Simulation summary

As1 Ga3 P2 [P3m1, trigonal], aluminum substituting for gallium (site 2 of 6), sublattice concentration 1/24
functional: r²SCAN+D3(BJ)
remark: doubtful: it includes the strain energy of another functional's geometry
substitution energy: -0.4 eV

Zr3AlN, (110) film, about 10 Å thick, with Ga for the outermost Al
functional: HSE06 hybrid DFT
density of electronic states g(E) within roughly 0.2 eV on either side of the Fermi level: 0.553 states/eV per atom

In4 Pd1 Pt2, film with its surfaces parallel to the (10-11) planes, ~7 Å thick, indexed on the ordered crystal's axes, outermost In replaced by Al
functional: HSE06 hybrid DFT
calculated band gap: 0.0 eV

Ge4 Ir1 Pt3 [Pm, monoclinic], neutral germanium vacancy (next to 1 Ir and 5 Pt), supercell size: 32 atoms
functional: r2SCAN meta-GGA
avg. 1NN radial relaxation around the defect (+ outward, − inward): 0.021 Å
maximum host-atom displacement Δr_max: 0.158 Å

Cu4 Sc1 Sn1 [F-43m, cubic], lithium substituting for copper, sublattice concentration 1/16
functional: GAM
density of electronic states g(E) within roughly 0.4 eV on either side of the Fermi level: 0.544 states/eV per atom

Ba1 Bi1 Li1(100) surface [P4/nmm, tetragonal], 12.4-Å-thick slab
functional: HSE06 hybrid DFT
calculated band gap: 1.2 eV

potarite (PdHg)
functional: HSE06 hybrid DFT
density of electronic states g(E) within roughly 0.4 eV on either side of the Fermi level: 0.238 states/eV per atom

Mo3 Te8 Ti1 [Cm, monoclinic], neutral molybdenum antisite on the tellurium site (site 1 of 4), supercell size: 24 atoms
functional: r2SCAN meta-GGA
density of electronic states g(E) within roughly 0.4 eV on either side of the Fermi level: 0.294 states/eV per atom

Hf1 Se10 Zr4 [C2/m, monoclinic], neutral selenium vacancy (site 1 of 5), vs. pure elements, 30 atoms/cell
functional: r²SCAN+D3(BJ)-ATM
E_f: 3.7 eV

Al1 Mo1 N2 Ta2 [P21/m, monoclinic], neutral molybdenum vacancy, supercell size: 24 atoms
functional: r2SCAN meta-GGA
density of electronic states g(E) within roughly 0.4 eV on either side of the Fermi level: 0.307 states/eV per atom

Al5NAs4 [Cm], neutral Al vacancy (site 1 of 5), 30-atom cell, from the pure elements
functional: r²SCAN+D3(BJ)-ATM
E_f: 4.1 eV

Li4 O5 Se1 [C2/c, monoclinic], vanadium substituting for selenium, sublattice concentration 1/4
functional: PBEsol+U
total spin moment per cell: 1 Bohr magnetons

C1 In1 N1 Zr3 [P-3m1, trigonal]
functional: r2SCAN meta-GGA
lattice parameter along the a axis: 3.327 Å
c lattice constant: 20.21 Å

Ga9 Hf2 Sc1 [P4/mmm, tetragonal], neutral scandium vacancy, supercell size: 48 atoms
functional: HSE06 hybrid DFT
density of electronic states g(E) within roughly 0.4 eV on either side of the Fermi level: 0.299 states/eV per atom

Ti2Zn5Si [Pbam]
functional: DFT (PBEsol)
remark: without LO-TO splitting
ω_max(Γ): 370 cm⁻¹

B1 S3 Te4 Y8 [R-3m, rhombohedral], selenium substituting for sulfur, sublattice concentration 1/6
functional: DFT (PBEsol)
density of electronic states g(E) within roughly 0.4 eV on either side of the Fermi level: 0.331 states/eV per atom

S8 Sn3 Ta1 [P-3m1, trigonal]
functional: HSE06+D3(BJ)
density of electronic states g(E) within roughly 0.4 eV on either side of the Fermi level: 0.132 states/eV per atom

Fe3 Ga2 Si4 [Cmcm, orthorhombic]
functional: r²SCAN+rVV10
density of electronic states g(E) within roughly 0.4 eV on either side of the Fermi level: 0.309 states/eV per atom

La2Pt4SnSi3 [P-4m2], neutral Si vacancy (5-fold site), 30-atom cell
functional: DFT (PBEsol)
density of electronic states g(E) within roughly 0.4 eV on either side of the Fermi level: 0.539 states/eV per atom

Al3 Nb1 Rh2(110) surface [P4/mmm, tetragonal], 8.3-Å-thick slab
functional: rev-vdW-DF2
remark: doubtful: it includes the strain energy of another functional's geometry
surface energy: 2.1 J/m2

Ca1 N1 Rh1 [P42/mmc, tetragonal]
functional: HSE06 hybrid DFT
density of electronic states g(E) within roughly 0.4 eV on either side of the Fermi level: 0.279 states/eV per atom

Ir3 La1 Ni2 [P6/mmm, hexagonal]
functional: BEEF-vdW
density of electronic states g(E) within roughly 0.4 eV on either side of the Fermi level: 0.926 states/eV per atom

Ba2SnBi2 [P4/mbm], (100) surface, 12.6 Å film
functional: HSE06 hybrid DFT
remark: doubtful
density of electronic states g(E) within roughly 0.2 eV on either side of the Fermi level: 0.239 states/eV per atom

Ag2 S2 Sr1(0001) surface [P-3m1, trigonal], 20.7-Å-thick slab
functional: HLE17
remark: doubtful: the run may have ended in a false, metastable or unconverged electronic or spin state
electron affinity: 3.9 eV